Calculated properties

crystal, system, functional, remark, result
"dried non-crystalline SiO₂ with strained, surface-exposed Si and free OH at an areal density of 1.4 nm⁻²", "Co atom (bonded to 7 C, and to Si of the surface) of intact adsorbed CoCp(CO)2, areal coverage of 0.69 per square nanometer", r²SCAN ΔSCF on r²SCAN+rVV10 geometries, "its lab check passed, but had no case like this; one small patch, and a learned potential made the glass; the surface is metastable, as it has a lower form; its calibration, in a metal, may not carry over; at best metastable, as a reacted form is lower; less sure for a transition metal in a compound", BE(Co 2p3/2) relative to E_vac of the surface prior to adsorption (single-line experimental calibration) 787.62 eV
monoclinic HfO₂, "complex of a W-on-Hf substitution and a vacant O site, O site in a shell of 3 Hf, mean radius 2.08 Å, charge states +3 and +2 with net moments of 1 μB and 2 μB respectively", HSE, the spin is unsure; the pair isn't bound at some charges; such values missed their lab check, "relaxation energy in charge state +3, from the equilibrium geometry of charge state +2 1.06 eV; Huang–Rhys factor S for relaxation in charge state +3 from the geometry of charge state +2 24; effective phonon energy ħΩ in charge state +3, along the +3/+2 configuration coordinate 37 meV; relaxation energy in charge state +2, from the equilibrium geometry of charge state +3 1.05 eV; Huang–Rhys factor S for relaxation in charge state +2 from the geometry of charge state +3 24; effective phonon energy ħΩ in charge state +2, along the +3/+2 configuration coordinate 37 meV"